Calculated properties

compound	space group	case	functional	remark	result
orthorhombic Si2Zr	Cmcm	migration of the O interstitial, parallel to [100], where diffusion is fastest	RPBE + harmonic transition-state theory on rescaled r²SCAN geometries and vibrations	not checked against measurements; an unconverged hop may be higher; most of the impurity would be trapped at vacancies, so a measured diffusivity would be lower	log10 of the diffusivity in m²/s (100 °C) -15.5; log10 of the diffusivity in m²/s (400 °C) -11.4; log10 of the diffusivity in m²/s (800 °C) -9.5; activation energy of diffusion (Arrhenius slope at 400 °C) 0.69 eV; log10 of the diffusion prefactor D0 in m²/s (400 °C) -6.2
TaC	Fm-3m	He migration by the interstitial mechanism	r²SCAN+rVV10 + harmonic transition-state theory on rescaled r²SCAN geometries and vibrations	not checked against measurements; the barrier differs much at the rougher settings that chose the path; most of the impurity would be trapped at vacancies, so a measured diffusivity would be lower	log10 of the diffusivity in m²/s (100 °C) -15.4; log10 of the diffusivity in m²/s (400 °C) -11.3; log10 of the diffusivity in m²/s (800 °C) -9.3; activation energy of diffusion (Arrhenius slope at 400 °C) 0.69 eV; log10 of the diffusion prefactor D0 in m²/s (400 °C) -6.1
CoSi2	Fm-3m	O migration by the interstitial mechanism	r²SCAN+rVV10 + harmonic transition-state theory on rescaled r²SCAN geometries and vibrations	not checked against measurements; one saddle of the network is mostly a move of host atoms, with an assumed prefactor; one hop wasn't confirmed by a DFT saddle, so a barrier may be higher	log10 of the diffusivity in m²/s (100 °C) -23.2; log10 of the diffusivity in m²/s (400 °C) -16.0; log10 of the diffusivity in m²/s (800 °C) -12.7; activation energy of diffusion (Arrhenius slope at 400 °C) 1.20 eV; log10 of the diffusion prefactor D0 in m²/s (400 °C) -7.1
tetragonal AlN2Ti	I41/amd	migration of the C interstitial, resting configuration: C substituting for N, displaced N atom pushed off its site, minimum-diffusivity direction [001]	r²SCAN + harmonic transition-state theory	not checked against measurements; most of the impurity would be trapped at vacancies, so a measured diffusivity would be lower	log10 of the diffusivity in m²/s (100 °C) -39.7; log10 of the diffusivity in m²/s (400 °C) -24.6; log10 of the diffusivity in m²/s (800 °C) -17.7; activation energy of diffusion (Arrhenius slope at 400 °C) 2.50 eV; log10 of the diffusion prefactor D0 in m²/s (400 °C) -5.9
hexagonal Ru	P63/mmc	migration of the S interstitial, along [001], the slowest diffusion direction	r²SCAN + harmonic transition-state theory	not checked against measurements; the small cell strains the interstitial, raising its energy; the small cell strains the saddle, raising its energy; most of the impurity would be trapped at vacancies, so a measured diffusivity would be lower	log10 of the diffusivity in m²/s (100 °C) -21.1; log10 of the diffusivity in m²/s (400 °C) -14.5; log10 of the diffusivity in m²/s (800 °C) -11.5; activation energy of diffusion (Arrhenius slope at 400 °C) 1.08 eV; log10 of the diffusion prefactor D0 in m²/s (400 °C) -6.4
added boron atom in amorphous Ti35Si22N43	-	ensemble average over cells, tunneling effects ignored	PBEsol + harmonic transition-state theory on rescaled r²SCAN geometries and vibrations	not checked against measurements; a most stable site has a host atom moved to another place, and a lower one may have been missed; an unconverged hop may be higher; for H in metallic glasses such barriers are mostly above the measured ones; a learned potential made the glass; may be off by several orders of magnitude	log10 of the diffusivity in m²/s (25 °C) -40.7; log10 of the diffusivity in m²/s (100 °C) -33.8; log10 of the diffusivity in m²/s (400 °C) -21.7
cubic Nb	Im-3m	migration of the B interstitial	RPBE + harmonic transition-state theory on rescaled r²SCAN geometries and vibrations	the same calculation in r2SCAN missed its lab check on diffusivities	log10 of the diffusivity in m²/s (100 °C) -18.2; log10 of the diffusivity in m²/s (400 °C) -13.0; log10 of the diffusivity in m²/s (800 °C) -10.6; activation energy of diffusion (Arrhenius slope at 400 °C) 0.86 eV; log10 of the diffusion prefactor D0 in m²/s (400 °C) -6.6
an extra Cl atom in amorphous Ti35Si22N43	-	mean over cells, no tunneling	r²SCAN + harmonic transition-state theory	not checked against measurements; a site's energy may be too low, if the glass itself settled; a most stable site has a host atom moved to another place, and a lower one may have been missed; mostly host atoms move at a saddle, so the prefactor is poor; the glass itself settled at a site, which makes this unsure; the chain of hops may not join up in DFT; for H in metallic glasses such barriers are mostly above the measured ones; a learned potential made the glass; may be off by several orders of magnitude	log10 of the diffusivity in m²/s (25 °C) -73.7; log10 of the diffusivity in m²/s (100 °C) -60.3; log10 of the diffusivity in m²/s (400 °C) -36.5
added sulfur atom in amorphous Ti37Al27C36	-	ensemble average over cells, tunneling effects ignored	r²SCAN + harmonic transition-state theory	not checked against measurements; a site's energy may be too low, if the glass itself settled; a cell of the glass isn't fully settled; the settled glass's own saddles weren't calculated, which makes the barrier unsure; a most stable site has a host atom moved to another place, and a lower one may have been missed; mostly host atoms move at a saddle, so the prefactor is poor; the glass itself settled at a site, which makes this unsure; for H in metallic glasses such barriers are mostly above the measured ones; a learned potential made the glass; may be off by several orders of magnitude	log10 of the diffusivity in m²/s (25 °C) -44.3; log10 of the diffusivity in m²/s (100 °C) -36.8; log10 of the diffusivity in m²/s (400 °C) -23.3
trigonal NNb2	P-31m	migration of the C interstitial, resting configuration: C substituting for N, displaced N atom pushed off its site, minimum-diffusivity direction [001]	r²SCAN + harmonic transition-state theory	not checked against measurements; the lowest interstitial has a host atom off its site, which may take a high barrier to reach; in the undisturbed crystal it would dissolve less, bind to vacancies more strongly and perhaps move faster; reaching this path from the most stable site may cost more	log10 of the diffusivity in m²/s (100 °C) -52.3; log10 of the diffusivity in m²/s (400 °C) -31.6; log10 of the diffusivity in m²/s (800 °C) -22.1; activation energy of diffusion (Arrhenius slope at 400 °C) 3.43 eV; log10 of the diffusion prefactor D0 in m²/s (400 °C) -5.9
cubic AlMo3	Pm-3n	migration of the He interstitial	r²SCAN+rVV10 + harmonic transition-state theory on rescaled r²SCAN geometries and vibrations	not checked against measurements; most of the impurity would be trapped at vacancies, so a measured diffusivity would be lower	log10 of the diffusivity in m²/s (100 °C) -9.6; log10 of the diffusivity in m²/s (400 °C) -8.3; log10 of the diffusivity in m²/s (800 °C) -7.7; activation energy of diffusion (Arrhenius slope at 400 °C) 0.21 eV; log10 of the diffusion prefactor D0 in m²/s (400 °C) -6.7
added helium atom in amorphous Ta2N	-	ensemble average over cells, tunneling effects ignored	PBEsol + harmonic transition-state theory on rescaled r²SCAN geometries and vibrations	not checked against measurements; a cell of the glass isn't fully settled; the settled glass's own saddles weren't calculated, which makes the barrier unsure; mostly host atoms move at a saddle, so the prefactor is poor; a most stable site has a host atom moved to another place, and a lower one may have been missed; one hop may have a higher saddle; for H in metallic glasses such barriers are mostly above the measured ones; a learned potential made the glass; may be off by several orders of magnitude	log10 of the diffusivity in m²/s (25 °C) -50.4; log10 of the diffusivity in m²/s (100 °C) -41.6; log10 of the diffusivity in m²/s (400 °C) -25.9
hexagonal NNb	P-6m2	migration of the O interstitial, direction of minimum diffusivity, lying in the (001) plane	RPBE + harmonic transition-state theory on rescaled r²SCAN geometries and vibrations	not checked against measurements; a lower path may have been missed; most of the impurity would be trapped at vacancies, so a measured diffusivity would be lower	log10 of the diffusivity in m²/s (100 °C) -55.7; log10 of the diffusivity in m²/s (400 °C) -33.4; log10 of the diffusivity in m²/s (800 °C) -23.0; activation energy of diffusion (Arrhenius slope at 400 °C) 3.71 eV; log10 of the diffusion prefactor D0 in m²/s (400 °C) -5.6
tetragonal N5Ta4	I4/m	migration of the C interstitial, kick-out path with C replacing lattice N, slowest axis, lying in the (001) plane	RPBE + harmonic transition-state theory on rescaled r²SCAN geometries and vibrations	not checked against measurements; most of the impurity would be trapped at vacancies, so a measured diffusivity would be lower	log10 of the diffusivity in m²/s (100 °C) -53.8; log10 of the diffusivity in m²/s (400 °C) -32.2; log10 of the diffusivity in m²/s (800 °C) -22.1; activation energy of diffusion (Arrhenius slope at 400 °C) 3.59 eV; log10 of the diffusion prefactor D0 in m²/s (400 °C) -5.3
hexagonal NTa	P-6m2	migration of the Cl interstitial, resting configuration: Cl substituting for N, displaced N atom pushed off its site, minimum-diffusivity direction within the (001) plane	r²SCAN+rVV10 + harmonic transition-state theory on rescaled r²SCAN geometries and vibrations	not checked against measurements; the small cell strains the interstitial, raising its energy; the small cell strains the saddle, raising its energy; a lower path may have been missed; most of the impurity would be trapped at vacancies, so a measured diffusivity would be lower; reaching this path from the most stable site may cost more	log10 of the diffusivity in m²/s (100 °C) -68.5; log10 of the diffusivity in m²/s (400 °C) -40.9; log10 of the diffusivity in m²/s (800 °C) -28.1; activation energy of diffusion (Arrhenius slope at 400 °C) 4.58 eV; log10 of the diffusion prefactor D0 in m²/s (400 °C) -6.6
orthorhombic IrSi	Pnma	migration of the Br interstitial, Br on the Si site with that atom kicked out in the ground state, along the fastest diffusion direction, [010]	PBEsol + harmonic transition-state theory on rescaled r²SCAN geometries and vibrations	not checked against measurements; the lowest interstitial has a host atom off its site, which may take a high barrier to reach; the small cell strains the interstitial, raising its energy; the small cell strains the saddle, raising its energy; most of the impurity would be trapped at vacancies, so a measured diffusivity would be lower	log10 of the diffusivity in m²/s (100 °C) -24.8; log10 of the diffusivity in m²/s (400 °C) -16.9; log10 of the diffusivity in m²/s (800 °C) -13.2; activation energy of diffusion (Arrhenius slope at 400 °C) 1.32 eV; log10 of the diffusion prefactor D0 in m²/s (400 °C) -7.0
cubic Pd	Fm-3m	migration of the Br interstitial	r²SCAN+rVV10 + harmonic transition-state theory on rescaled r²SCAN geometries and vibrations	not checked against measurements; run without spin, though r2SCAN would give the crystal moments; the small cell strains the interstitial, raising its energy; the small cell strains the saddle, raising its energy; the barrier differs much at the rougher settings that chose the path; most of the impurity would be trapped at vacancies, so a measured diffusivity would be lower	log10 of the diffusivity in m²/s (100 °C) -12.0; log10 of the diffusivity in m²/s (400 °C) -9.2; log10 of the diffusivity in m²/s (800 °C) -7.9; activation energy of diffusion (Arrhenius slope at 400 °C) 0.46 eV; log10 of the diffusion prefactor D0 in m²/s (400 °C) -5.8
tetragonal N3Nb4	I4/mmm	migration of the O interstitial, O on the N site with that atom kicked out in the ground state, along the fastest diffusion direction, in the (001) plane	r²SCAN + harmonic transition-state theory	not checked against measurements; the lowest interstitial has a host atom off its site, which may take a high barrier to reach; in the undisturbed crystal it would dissolve less, bind to vacancies more strongly and perhaps move faster; one saddle of the network is mostly a move of host atoms, with an assumed prefactor; a lower path may have been missed; reaching this path from the most stable site may cost more	log10 of the diffusivity in m²/s (100 °C) -51.6; log10 of the diffusivity in m²/s (400 °C) -31.5; log10 of the diffusivity in m²/s (800 °C) -22.2; activation energy of diffusion (Arrhenius slope at 400 °C) 3.34 eV; log10 of the diffusion prefactor D0 in m²/s (400 °C) -6.5
hexagonal AlCTa2	P63/mmc	migration of the B interstitial, B on the C site with that atom kicked out in the ground state, along the fastest diffusion direction, in the (001) plane	r²SCAN + harmonic transition-state theory	not checked against measurements; the lowest interstitial has a host atom off its site, which may take a high barrier to reach; in the undisturbed crystal it would dissolve less, bind to vacancies more strongly and perhaps move faster; most of the impurity would be trapped at vacancies, so a measured diffusivity would be lower; reaching this path from the most stable site may cost more	log10 of the diffusivity in m²/s (100 °C) -25.2; log10 of the diffusivity in m²/s (400 °C) -16.9; log10 of the diffusivity in m²/s (800 °C) -13.1; activation energy of diffusion (Arrhenius slope at 400 °C) 1.37 eV; log10 of the diffusion prefactor D0 in m²/s (400 °C) -6.7
hexagonal Si2V	P6222	migration of the He interstitial, direction of minimum diffusivity, lying in the (001) plane	r²SCAN + harmonic transition-state theory	not checked against measurements; rough, as the barrier is comparable to kT; most of the impurity would be trapped at vacancies, so a measured diffusivity would be lower; reaching this path from the most stable site may cost more	log10 of the diffusivity in m²/s (100 °C) -11.5; log10 of the diffusivity in m²/s (400 °C) -9.6; log10 of the diffusivity in m²/s (800 °C) -8.7; activation energy of diffusion (Arrhenius slope at 400 °C) 0.32 eV; log10 of the diffusion prefactor D0 in m²/s (400 °C) -7.1
orthorhombic Ni2Si	Pnma	migration of the He interstitial, along [100], the slowest diffusion direction	r²SCAN+rVV10 + harmonic transition-state theory on rescaled r²SCAN geometries and vibrations	not checked against measurements; an unconverged hop may be higher; most of the impurity would be trapped at vacancies, so a measured diffusivity would be lower	log10 of the diffusivity in m²/s (100 °C) -14.4; log10 of the diffusivity in m²/s (400 °C) -10.7; log10 of the diffusivity in m²/s (800 °C) -9.2; activation energy of diffusion (Arrhenius slope at 400 °C) 0.58 eV; log10 of the diffusion prefactor D0 in m²/s (400 °C) -6.4
Co	Fm-3m	Br migration by the interstitial mechanism, ferromagnetic, on the way Br takes a site of Co and pushes that atom out	r²SCAN + harmonic transition-state theory on rescaled RPBE geometries and vibrations	not checked against measurements; the small cell strains the interstitial, raising its energy; the small cell strains the saddle, raising its energy; one saddle of the network is mostly a move of host atoms, with an assumed prefactor; this functional tends to overestimate metals' moments; most of the impurity would be trapped at vacancies, so a measured diffusivity would be lower	log10 of the diffusivity in m²/s (100 °C) -15.8; log10 of the diffusivity in m²/s (400 °C) -12.0; log10 of the diffusivity in m²/s (800 °C) -10.2; activation energy of diffusion (Arrhenius slope at 400 °C) 0.63 eV; log10 of the diffusion prefactor D0 in m²/s (400 °C) -7.3
cubic Au	Fm-3m	migration of the N interstitial	PBEsol + harmonic transition-state theory on rescaled r²SCAN geometries and vibrations	the same calculation in r2SCAN missed its lab check on diffusivities	log10 of the diffusivity in m²/s (100 °C) -15.8; log10 of the diffusivity in m²/s (400 °C) -11.5; log10 of the diffusivity in m²/s (800 °C) -9.5; activation energy of diffusion (Arrhenius slope at 400 °C) 0.71 eV; log10 of the diffusion prefactor D0 in m²/s (400 °C) -6.2
W	Pm-3n	Cl migration by the interstitial mechanism	PBEsol + harmonic transition-state theory on rescaled r²SCAN geometries and vibrations	not checked against measurements; most of the impurity would be trapped at vacancies, so a measured diffusivity would be lower	log10 of the diffusivity in m²/s (100 °C) -20.5; log10 of the diffusivity in m²/s (400 °C) -14.0; log10 of the diffusivity in m²/s (800 °C) -10.9; activation energy of diffusion (Arrhenius slope at 400 °C) 1.09 eV; log10 of the diffusion prefactor D0 in m²/s (400 °C) -5.8